First-principles data

| Compound | Symmetry | Case | Method | Remark | Result |
|---|---|---|---|---|---|
| AgAl | P-6m2, #187 | - | MACE-MPA-0 (machine-learned potential) | - | ΔEf -0.05 eV/atom |
| AgBiCrMoO8 | I-4, #82 | - | DFT-PBE | - | ΔEf -1.55 eV/atom |
| Sn2Ge5Si5 | P3m1, #156 | - | DFT-PBE | - | a 4.096 Å; c-axis length 20.07 Å |
| Ti3SnO8 | P3m1, #156 | - | SCAN | doubtful: it includes the strain energy of another functional's geometry | ΔEf -2.77 eV/atom |
| (001) TaNb2C3 surface | I4/mmm, #139 | film 20.0 angstroms in thickness | DFT-PBEsol | - | surface energy γ 1.73 J m-2 |
| beta-Ge3N4 | P63/m | neutral N vacancy (site 2 of 2), 28-atom cell, Ge-rich | DFT-PBEsol | - | defect formation energy 2.54 eV |
| L11 NiCu | R-3m | - | DFT-PBEsol | - | a 2.471 Å; c-axis length 12.19 Å; crystal density 9.451 g cm⁻³; average nearest-neighbor distance 2.471 Å; shortest interatomic distance 2.471 Å |
| ordered PbZr0.5Ti0.5O3 | Amm2, #38 | - | DFT-r2SCAN | - | direction-averaged hole mass mh (harmonic mean) 0.576 m₀ |
| La2Mn3Ir3Ge4 | P2/m, #10 | - | DFT-PBEsol | - | a 5.464 Å; unit-cell edge length b 7.674 Å; c-axis length 5.492 Å; lattice angle β of the conventional cell 118.8 deg |
| AgCuAl2 | P4mm | (110) surface, 8.0 Å film | MACE-MPA-0 (machine-learned potential) | - | surface energy γ 0.92 J m-2 |
| TaNO | C2/m | (001) surface, 6.4 Å film | DFT-PBEsol | - | VBM depth below vacuum 6.06 eV |
| ordered GaSe0.625S0.375 | P3m1, #156 | Si_Ga (site 5 of 8), x_Si = 4.17% | DFT (LDA) | doubtful | net spin magnetic moment per cell 0.001 Bohr magnetons; maximum atom-resolved spin moment 0.000 Bohr magnetons |